Calculated properties

hexafluoroacetylacetone (enol) adsorbed on bare monoclinic HfO2(001), molecular adsorption, coverage 0.95 nm⁻² | r2SCAN+rVV10 (remark: the surface is metastable, as it has a lower form; at best metastable, as a reacted form is lower in r2SCAN+rVV10; a bond of the surface opens) | largest change in C-F bond length on adsorption 0.088 Å